Simulation summary

(100)-cut slab of B1-AlN (Fm-3m) with 4 cationic layers and vacuum on both sides, bare
functional: one-shot HSE06 on r²SCAN+rVV10 orbitals and geometries
remark: not checked against measurements
γ_surf (mean of both faces): 1.49 J/m2
energy relative to bulk wurtzite (P63mc): 691.7 meV per cation
energy of the crystal that it was cut from relative to the bulk wurtzite (P63mc) phase: 314.4 meV per cation

the product complex of the gas-phase reaction Al(CH3)3 + Si(OH)(OSiH3)3 → Al(CH3)2(OH) + Si(CH3)(OSiH3)3, singlet; second reactant: a molecular model of a lone silanol; surface modeled: silica
functional: PBE0-D3(BJ)//ωB97X-D3(BJ)
remark: not checked against measurements
ΔH(298 K) relative to separated reactants: -125.4 kJ/mol

adsorbed TiF4 on an unsupported MoS2 monolayer, coverage 0.72 per nm², intact
functional: r²SCAN+rVV10
energy cost of deforming the surface to its adsorbed geometry: 0.00 eV
adsorbate contribution to the deformation energy: 0.04 eV
adsorbate-surface interaction energy E_int at the adsorbed geometry: -0.38 eV
non-local dispersion part of the adsorption energy: -0.22 eV
ΔZPE_ads: 0.01 eV
highest harmonic wavenumber of the adsorbate: 782 cm-1

reaction hfac* + O* → CF3C(O)CC(CF3)O* + OH* on Ir(211), hfac: hexafluoroacetylacetonate
functional: rev-vdW-DF2
remark: not checked against measurements
reaction energy for separately adsorbed reactants and products: 0.02 eV

clean W(110) surface, reaction MoOCl4 → MoOCl3* + Cl*, 1.13 nm² cell, gas at 10 Pa
functional: transition-state theory on r²SCAN+rVV10
remark: this method missed its lab check on sticking probabilities; an upper limit; no saddle was found
log10 of the net rate per site in s⁻¹ at 150 °C, ignoring competing reactions: 4.2
log10 of the net rate per site in s⁻¹ at 250 °C, ignoring competing reactions: 4.2
log10 of the net rate per site in s⁻¹ at 350 °C, ignoring competing reactions: 4.1
log10 of the net rate per site in s⁻¹ at 450 °C, ignoring competing reactions: 4.1

amorphous InGaZnO_x (In/Ga/Zn molar ratio 10/1/1), O atom (of a hydroxyl; neighbours Zn at 2.08 Å (which has 4 O), In at 2.18 Å (5 O), In at 2.35 Å (6 O); H at 0.985 Å; 0.99 Å from the defect) at interstitial H (charge +1; as a hydroxyl; nearest metals In at 2.5 Å, In at 2.7 Å, Zn at 2.7 Å, In at 2.9 Å and In at 3.1 Å)
functional: r²SCAN with a full core hole
remark: such values missed their lab check; a learned potential made the glass
O K-edge NEXAFS onset shift referenced to the same atom without the defect: 2.32 eV
defect-induced shift of the same atom's O K-edge absorption centroid: 0.57 eV

gaseous Rh(allyl)3, name: tris(allyl)rhodium
functional: ωB97X-D3(BJ)
minimum center–ligand bond length r(Rh–C): 2.128 Å
maximum centre-to-ligand Rh–C distance: 2.208 Å
smallest allyl-Rh-allyl angle: 117 degrees
largest allyl-Rh-allyl angle: 122 degrees

bare TiN(100) surface, ordered monolayer of the phosphonic acid C12H27O3P (R-PO(OH)2 → RPO3* + H2, R = dodecyl), 4.48 molecules per nm², 2 per cell
functional: r²SCAN+rVV10 on rev-vdW-DF2 geometries
remark: this kind of calculation missed its lab check; such changes were mostly too negative
work function change upon coating: 2.08 eV

CH3CH2CH2CH2 adsorbed on Ru(10-15)
functional: rev-vdW-DF2
q_Bader(ads): -0.21 e
work function change upon adsorption at one adsorbate per 1.35 nm²: -0.52 eV
highest harmonic vibrational frequency of the adsorbate: 3027 cm-1

VSi2 (P6222, hexagonal), (10-11) slab, outer planes as cut: Si/Si2/Si/VSi at depths of 0.0/0.6/1.2/1.7 Å
functional: rev-vdW-DF2
remark: not checked against measurements
γ_surf (at mid-range chemical potentials): 2.26 J/m2
γ_surf (Si-poor limit): 2.40 J/m2
γ_surf (Si-rich limit): 2.11 J/m2

an isolated pair of neutral Y and Nb atoms, lowest electronic state found, relative to the separate atoms
functional: scalar-relativistic MP2
remark: not checked against measurements; less sure, as one determinant describes the pair poorly
interaction potential at an internuclear distance of 1.8 Å: 0.755 eV
interaction potential at an internuclear distance of 2.2 Å: -1.547 eV

HfO2(-111) (monoclinic, hydroxylated, 2.3 terminal OH nm⁻² + 2.3 bridging OH nm⁻²), Cl atom (bonded to Hf of the surface; accepting an H bond from O) of reacted ZrCl4 (split into Cl3Zr (on Hf and O) and Cl (on Hf)), coverage 0.76 per nm²
functional: PBEsol ΔSCF on r²SCAN+rVV10 geometries
remark: not checked against measurements; other products may be lower
Cl 2p3/2 BE shift (reference: Cl attached to Zr in ZrCl4 vapor): -3.33 eV

SiBrI3(ads) on Si-terminated MoSi2(112), tetragonal phase
functional: rev-vdW-DF2
ΔE_ZPE upon adsorption: 0.01 eV
q_Bader(ads): -0.05 e
work function change upon adsorption at one adsorbate per 1.24 nm²: -0.14 eV
highest harmonic vibrational frequency of the adsorbate: 427 cm-1

isolated system of one neutral niobium atom and one neutral mercury atom, lowest electronic state found, relative to the separate atoms
functional: scalar-relativistic ωB97M-V
remark: not checked against measurements
interaction potential at an internuclear distance of 0.35 Å: 10972.5 eV
interaction potential at an internuclear distance of 0.4 Å: 7550.3 eV
interaction potential at an internuclear distance of 0.45 Å: 5273.4 eV
interaction potential at an internuclear distance of 0.5 Å: 3756.1 eV
interaction potential at an internuclear distance of 0.6 Å: 2056.4 eV
interaction potential at an internuclear distance of 0.7 Å: 1201.2 eV

InGaZnO4 in the amorphous phase, O atom (bonded to 2 In and 2 Zn; 3.23 Å from the defect) at interstitial H (charge -1; as a hydroxyl; nearest metals Ga at 2.4 Å, In at 2.5 Å, In at 2.7 Å, In at 2.9 Å and In at 3.1 Å)
functional: HSE06 on r²SCAN geometries
remark: such values missed their lab check; a learned potential made the glass; metals trap two of the electrons, and in HSE06 such forms are almost never as stable as charge +1; includes a lasting rearrangement of the glass; the sign means little, as η is near 1
oxygen-17 quadrupolar coupling C_Q: -1.13 MHz

amorphous InGaZnO_x (In/Ga/Zn molar ratio 2/1/1), O atom (bonded to 4 In; 2.92 Å from the defect) at an O vacancy (charge +2; the missing O was bonded to 1 In, 1 Ga and 2 Zn; nearest metals Zn at 1.9 Å, In at 2.4 Å, Zn at 2.8 Å, Ga at 2.8 Å and Ga at 3.6 Å)
functional: r2SCAN
remark: such values missed their lab check; a learned potential made the glass; includes a lasting rearrangement of the glass
oxygen-17 quadrupolar coupling C_Q: -3.08 MHz
electric-field-gradient (EFG) asymmetry η: 0.23

a free-standing (001) film of 6 cation layers cut from tetragonal (P42/nmc) ZrO2, indexed on a 3.6 × 3.6 × 5.2 Å cell, at +3% biaxial strain, bare, held to its symmetry
functional: r²SCAN+rVV10
remark: not checked against measurements
E_bulk(parent crystal, same strain) − E_bulk(monoclinic P21/c, unstrained): 166.0 meV per cation

added fluorine atom in amorphous MoN, mean over cells, without zero-point energy
functional: RPBE on rescaled r²SCAN geometries
remark: not checked against measurements; a most stable site has a host atom moved to another place, and a lower one may have been missed; for H in metallic glasses such barriers are mostly above the measured ones; a learned potential made the glass
E_a,diff: 2.60 eV

Cu2O(100) model of the Cu native oxide, with 5.6 bridging OH sites per nm², reaction [C6H6N]* + MoCl5 → Cl* + [C6H6N]MoCl4 at a full inhibitor layer of aniline (bound by aniline + OH* → C6H6N* + H2O; 4.2 per nm²), less one molecule per cell,, 1.43 nm² cell
functional: rev-vdW-DF2//r²SCAN+rVV10
remark: not checked against measurements; a structure isn't fully relaxed; from a constrained structure, not a true saddle
E_TS − E(separated reactants): 0.21 eV

Si2N2O glass, reaction Si-O + H2O → Si-OH + H-O of one molecule with one Si-O bond, at one 1.67 Å bond picked for a low product, with the attacked Si bonded to 2 O and 2 N, and the leaving O to 2 Si at an angle of 89° to the bond
functional: r²SCAN+rVV10
remark: a learned potential made the glass
calculated band gap at Γ of the host cell before the molecule is added: 3.21 eV
calculated zone-center band gap of the supercell with the intact molecule next to the reaction site: 3.21 eV
calculated Γ-point electronic gap of the cell in the reaction's final state: 3.23 eV

reaction Mo(CH2CHCH2)Cp(CO)2* → Mo(CH2CHCH2)(CO)2* + (Cp)* on Mo(110) precovered with 4.6 H per nm², 1.75 nm² cell
functional: optB88-vdW//rev-vdW-DF2
remark: the same calculation in rev-vdW-DF2 missed its lab check on clean surfaces' barriers; DFT didn't follow the whole path; the clean surface's value is doubtful
transition-state energy relative to that on the clean surface, both referenced to the gas phase: 0.57 eV

antipolar orthorhombic (Pbca) HfO2 with Ce on 12.5% of the cation sites, with the dopants filling adjacent cation planes in turn, normal to the polar phase's c axis, stress-free, Hf28Ce4O64 cell
functional: r2SCAN
smallest pseudocubic lattice constant: 5.069 Å
middle pseudocubic lattice parameter: 5.119 Å
longest edge of the pseudocubic cell: 5.266 Å

isolated system of one neutral xenon atom and one neutral tungsten atom, lowest electronic state found, relative to the separate atoms
functional: scalar-relativistic MP2
remark: not checked against measurements; lacks spin-orbit coupling, which matters here
interaction potential at an internuclear distance of 1.2 Å: 139.8 eV
interaction potential at an internuclear distance of 1.3 Å: 94.67 eV
interaction potential at an internuclear distance of 1.4 Å: 64.07 eV
interaction potential at an internuclear distance of 1.5 Å: 43.61 eV
interaction potential at an internuclear distance of 1.6 Å: 29.32 eV
interaction potential at an internuclear distance of 1.8 Å: 13.15 eV

N_O defect in a-In-Ga-Zn-O with a cation ratio of In:Ga:Zn = 4:2:3, at an O site originally bonded to Zn at 1.90 Å, In at 2.05 Å, In at 2.19 Å, Fermi level at the conduction band minimum, against ½N2 and ½O2
functional: r2SCAN
remark: a learned potential made the glass; not checked against measurements, and a related check on crystals missed; a single hole may be bound too weakly; one site in one model; may include the glass's own relaxation
energy required to form the defect in charge state 0: 4.49 eV